Calculated properties

A neutral tungsten antisite on the zirconium site in ZrWN2 (P-6m2, #187) (supercell size: 32 atoms) was studied in HSE12s, where its DOS near E_F (about ±0.4 eV) equals 0.324 states/eV per atom.
Within HSE12s, a neutral hafnium vacancy (site 3 of 3) in Hf3Zr2CN4 (R3m, #160) (supercell size: 30 atoms) is found to have a DOS near E_F (about ±0.4 eV) of 0.182 states/eV per atom.
Tin on the gallium site in Mo2Ga2C (P63/mmc, #194) (substitution level 1/16) was studied in r²SCAN+D3(BJ)-ATM, where its DOS near E_F (about ±0.4 eV) equals 0.387 states/eV per atom.
Within optB86b-vdW, MgZr3Ru2 (P4/mmm, #123) is found to have a DOS near E_F (about ±0.4 eV) of 0.598 states/eV per atom.